{"compound": "vacancy-ordered double perovskite Cs2PtBr6", "space_group": "Fm-3m", "method": "r2SCAN+rVV10", "energy separation between the two highest valence bands [eV]": 0.00}
{"compound": "orthorhombic In2La2BaSe7", "space_group": "Pbam", "method": "r2SCAN+rVV10", "energy separation between the two highest valence bands [eV]": 0.04}
{"compound": "Rb2B4O5(OH)4·H2O", "space_group": "P-1", "method": "DFT-r2SCAN", "energy separation between the two highest valence bands [eV]": 0.00}
{"compound": "monoclinic Th2NaCs3S6", "space_group": "C2/m", "method": "r2SCAN+rVV10", "energy separation between the two highest valence bands [eV]": 0.00}
{"compound": "BiCu3S3", "space_group": "P212121", "method": "DFT-r2SCAN", "energy separation between the two highest valence bands [eV]": 0.09}
{"compound": "C9H7FN2O", "space_group": "P212121", "method": "r2SCAN+rVV10", "energy separation between the two highest valence bands [eV]": 0.00}
{"compound": "KTlB2Cl8", "space_group": "R-3", "method": "r2SCAN+rVV10", "energy separation between the two highest valence bands [eV]": 0.00}
{"compound": "RbLuMgSe3", "space_group": "Cmcm", "method": "r2SCAN+rVV10", "energy separation between the two highest valence bands [eV]": 0.00}
{"compound": "trigonal Cd2CaRb3F9", "space_group": "P-3m1", "method": "DFT-r2SCAN", "energy separation between the two highest valence bands [eV]": 0.00}
{"compound": "monoclinic C11H12NO5P", "space_group": "P21", "method": "r2SCAN+rVV10", "energy separation between the two highest valence bands [eV]": 0.00}
{"compound": "hexagonal AlCsF4", "space_group": "P-62m", "method": "DFT-r2SCAN", "energy separation between the two highest valence bands [eV]": 0.00}
{"compound": "triclinic C30H38N6O2", "space_group": "P-1", "method": "r2SCAN+rVV10", "energy separation between the two highest valence bands [eV]": 0.55}
{"compound": "Rb2AgRhCl6", "space_group": "Fm-3m", "method": "r2SCAN+rVV10", "energy separation between the two highest valence bands [eV]": 0.00}
{"compound": "monoclinic PbCs2TeSe", "space_group": "P21/m", "method": "r2SCAN+rVV10", "energy separation between the two highest valence bands [eV]": 0.16}
{"compound": "tetragonal TiRa3S5", "space_group": "I4/mcm", "method": "r2SCAN+rVV10", "energy separation between the two highest valence bands [eV]": 0.01}
{"compound": "tetragonal Ca2K2SbP", "space_group": "P4mm", "method": "r2SCAN+rVV10", "energy separation between the two highest valence bands [eV]": 0.00}
{"compound": "orthorhombic TiRb2Se3", "space_group": "Cmcm", "method": "r2SCAN+rVV10", "energy separation between the two highest valence bands [eV]": 0.03}
{"compound": "YBr2F", "space_group": "P63/mmc", "method": "r2SCAN+rVV10", "energy separation between the two highest valence bands [eV]": 0.05}
{"compound": "monoclinic SnP7", "space_group": "P21/c", "method": "DFT-r2SCAN", "energy separation between the two highest valence bands [eV]": 0.10}
{"compound": "rhombohedral LiCsB2Br8", "space_group": "R-3", "method": "r2SCAN+rVV10", "energy separation between the two highest valence bands [eV]": 0.00}
{"compound": "NaSrTlSn", "space_group": "F-43m", "method": "DFT-r2SCAN", "energy separation between the two highest valence bands [eV]": 0.37}
{"compound": "monoclinic C8H20N2O10", "space_group": "P21/c", "method": "r2SCAN+rVV10", "energy separation between the two highest valence bands [eV]": 0.00}
{"compound": "tetragonal In2ZnS4", "space_group": "P-42m", "method": "DFT-r2SCAN", "energy separation between the two highest valence bands [eV]": 0.00}
{"compound": "orthorhombic Mg2RhO5B", "space_group": "Pbam", "method": "DFT-r2SCAN", "energy separation between the two highest valence bands [eV]": 0.00}